Computed values

- KIn3As2Se2 (space group P-4m2): HSE06 hybrid DFT theoretical energy gap 1.1 eV
- Sr4GeSeI2 (space group P2/m): r²SCAN+D3(BJ) ΔH$_{f}$ -1.7 eV per atom
- LiBSe2 (space group I-42d): HSE06 hybrid DFT cell parameter a 5.649 angstrom, c-axis length 8.806 angstrom, crystal density 4.153 g/cm3, mean NN distance 2.184 angstrom, shortest Li–neighbor distance in the first coordination shell 2.532 angstrom, maximum distance from Li to its first-shell neighbors 2.532 angstrom
- LiNbIrAl (space group P$\bar{4}$2m, No. 111), +1.6% biaxial strain parallel to (100), zero out-of-plane strain: HSEsol theoretical energy gap 0.0 eV